DFT results

rev-vdW-DF2 predicts that the N/W(100) penetration TS (1.2 N atoms/nm², between its most stable site up to 2.15 Å deep and that 2.15 to 4.3 Å deep) has a height of N above the clean surface's top atoms of -2.77 Å, a distance from N to the nearest W of 1.96 Å and a Bader charge of N of -1.42 e.
rev-vdW-DF2 gives subsurface interstitial N under the Al-terminated Al3Ta(110) surface (the most weakly bound atom of an adsorbed layer of 4.3 N atoms/nm² (3 per cell), with the others left on the surface, most stable site up to 2.15 Å deep) a height of N above the clean surface's top atoms of -0.77 Å, a distance from N to the nearest Al of 1.86 Å, a distance from N to the nearest Ta of 2.02 Å, a distance from N to the nearest other N of the layer of 2.79 Å and a Bader charge of N of -2.13 e.
rev-vdW-DF2 predicts that N at a subsurface interstitial site of Al-terminated Al3Ti(110) (1.4 N atoms/nm², most stable site up to 2.15 Å deep) has a height of N above the clean surface's top atoms of -2.61 Å, a distance from N to the nearest Ti of 1.97 Å, a distance from N to the nearest Al of 1.99 Å and a Bader charge of N of -2.27 e.
rev-vdW-DF2 gives nitrogen interstitial in the subsurface region of Cu(111) (the most weakly bound atom of an adsorbed layer of 9.9 N atoms/nm² (5 per cell), with the others left on the surface, most stable site 2.15 to 4.3 Å deep) (remark: the layer reconstructs the surface, and other reconstructions may be lower; metastable, as a structure with two adatoms bonded lies lower) a height of N above the clean surface's top atoms of -2.95 Å, a distance from N to the nearest Cu of 1.91 Å, a distance from N to the nearest other N of the layer of 4.41 Å and a Bader charge of N of -1.13 e.
rev-vdW-DF2 predicts that N absorbed interstitially just beneath the RuAl(110) surface with Al/Ru termination (the most weakly bound atom of an adsorbed layer of 5.3 N atoms/nm² (4 per cell), with the others left on the surface, most stable site up to 2.15 Å deep) has a height of N above the clean surface's top atoms of -0.93 Å, a distance from N to the nearest Al of 1.88 Å, a distance from N to the nearest Ru of 2.06 Å, a distance from N to the nearest other N of the layer of 3.65 Å and a Bader charge of N of -1.68 e.
rev-vdW-DF2 predicts that the transition state for diffusion of N into the Si-terminated PtSi(011) surface (axes b < a < c, 1.3 N atoms/nm², between its most stable site up to 2.37 Å deep and that 2.37 to 4.73 Å deep) has a height of N above the clean surface's top atoms of -4.25 Å, a distance from N to the nearest Si of 1.71 Å, a distance from N to the nearest Pt of 2.08 Å and a Bader charge of N of -1.81 e.
rev-vdW-DF2 gives N at a subsurface interstitial site of Si-terminated ZrSi2(021) (axes c < a < b, the most weakly bound atom of an adsorbed layer of 4.9 N atoms/nm² (3 per cell), with the others left on the surface, most stable site 2.58 to 5.16 Å deep) a height of N above the clean surface's top atoms of -3.98 Å, a distance from N to the nearest Si of 1.72 Å, a distance from N to the nearest Zr of 2.13 Å, a distance from N to the nearest other N of the layer of 5.68 Å and a Bader charge of N of -2.04 e.
rev-vdW-DF2 predicts that the transition state for N penetration into the Al-terminated NiAl(100) surface (1.5 N atoms/nm², between its most stable site up to 2.15 Å deep and that 2.15 to 4.3 Å deep) (remark: run without spin, though it may be magnetic) has a height of N above the clean surface's top atoms of -3.44 Å, a distance from N to the nearest Al of 1.82 Å, a distance from N to the nearest Ni of 1.88 Å and a Bader charge of N of -1.78 e.